At the r²SCAN level, D022 VPd3 (I4/mmm) shows a lattice parameter a of 3.854 Å and a c lattice constant of 7.784 Å. In the lab, VPd3 (I4/mmm) shows a = 3.847, c = 7.753 Å (D022).
According to PBEsol, a (010) film of Ca2VO4 (around 14 Å in thickness, indices relative to the ordered structure's axes) has a lattice parameter a of 3.176 Å, a b-axis lattice constant of 5.623 Å, an average nearest-neighbour interatomic distance of 2.016 Å and a thickness between the outermost atoms of 12.46 Å.
According to r²SCAN, a gallium substitutional on mercury (Ga(Hg)) in metacinnabar (HgS) (1 out of 27) has a lattice parameter a of 5.922 Å, a mean dopant–neighbour distance over the 4 closest atoms of 2.330 Å and a volumetric strain based on volume per atom of -0.412 %.
According to r²SCAN, In3Al2P3Sb2 (R3m) has a lattice parameter a of 4.239 Å, a c lattice constant of 52.19 Å, a calculated density of 4.508 g cm⁻³, an average nearest-neighbour interatomic distance of 2.538 Å and a minimum interatomic distance of 2.358 Å.
At the r²SCAN level, an arsenic substitutional on tellurium (As(Te)) (next to 2 Re and 1 Sn) in Re3SnS4Te4 (R3m) (1 out of 16) shows a lattice parameter a of 7.062 Å, a c lattice constant of 20.67 Å, a mean dopant–neighbour distance over the 3 closest atoms of 2.612 Å and a volumetric strain based on volume per atom of -0.888 %.
At the r²SCAN level, Sc3SbTe2 (C2/c) shows a lattice parameter a of 7.223 Å, a b-axis lattice constant of 12.50 Å, a c lattice constant of 7.229 Å, a calculated density of 5.525 g cm⁻³, an average nearest-neighbour interatomic distance of 2.907 Å and a conventional unit cell angle β of 109.6 deg.
According to PBEsol, a (100) film of SrCa2Zn2 (around 9 Å in thickness, indices relative to the ordered structure's axes) has a lattice parameter a of 4.229 Å, a b-axis lattice constant of 16.27 Å, an average nearest-neighbour interatomic distance of 2.915 Å and a thickness between the outermost atoms of 6.967 Å.
At the PBEsol level, Ta2NbMoCo8 (P3m1) shows a lattice parameter a of 4.680 Å and a c lattice constant of 7.630 Å.
According to r²SCAN, MgLa2VO6 (R-3) has a lattice parameter a of 5.572 Å and a c lattice constant of 13.26 Å.
According to r²SCAN, Ta3Mo (Fm-3m) has a lattice parameter a of 6.526 Å.
According to r²SCAN, SrPd4In (F-43m) has a lattice parameter a of 7.674 Å.
At the r²SCAN level, a manganese substitutional on scandium (Mn(Sc)) in Sc2PtPd (P4/mmm) (1 out of 16) shows a lattice parameter a of 4.613 Å, a c lattice constant of 3.307 Å, a mean dopant–neighbour distance over the 8 closest atoms of 2.855 Å and a volumetric strain based on volume per atom of -0.931 %.
At the r²SCAN level, In2AlAs2Sb (Cm) shows a lattice parameter a of 22.38 Å, a b-axis lattice constant of 4.335 Å, a c lattice constant of 7.504 Å and a conventional unit cell angle β of 109.5 deg.
At the r²SCAN level, LaScRhSi2 (I-4m2) shows a lattice parameter a of 4.199 Å and a c lattice constant of 11.11 Å.
At the r²SCAN level, a tin substitutional on lead (Sn(Pb)) in a sheet of PbI2 (1 out of 12) shows a lattice parameter a of 4.618 Å, a thickness between the outermost atoms of 3.733 Å, a mean dopant–neighbour distance over the 6 closest atoms of 3.210 Å and a per-atom area change ΔA/A0 of -0.337 %.
At the r²SCAN level, Ba2HgSbBi (Cmc21) shows a lattice parameter a of 4.984 Å, a b-axis lattice constant of 18.75 Å and a c lattice constant of 8.388 Å.